Simulation summary

tetragonal In₆AlP₇ in I4̄m2, No. 119, +3% equibiaxial strain in (001) / LDA / (001) out-of-plane strain -3.507 %
stannite Cu2CdSnSe4 in I-42m, +3% biaxial strain in the (001) plane / PBE (remark: doubtful) / (001) out-of-plane strain -3.885 %